DFT results

r2SCAN run on Ni12TiSi3 (Im-3m, No. 229) finished: spin polarization of the current (negative for minority spin) = 0.00 %, ωp,min over all directions = 2.41 eV, largest plasma energy ħω_p along any direction = 2.41 eV, resistivity–mean free path product = 25.3 10⁻¹⁶ Ω m², ρλ along the best axis = 25.3 10⁻¹⁶ Ω m², ρλ along the worst axis = 25.3 10⁻¹⁶ Ω m²
r2SCAN run on ordered Hf0.5Zr0.5Ni (Amm2, No. 38) finished: spin polarization of the current (negative for minority spin) = 0.00 %, ωp,min over all directions = 3.38 eV, largest plasma energy ħω_p along any direction = 4.19 eV, resistivity–mean free path product = 15.7 10⁻¹⁶ Ω m², ρλ along the best axis = 12.3 10⁻¹⁶ Ω m², ρλ along the worst axis = 19.4 10⁻¹⁶ Ω m²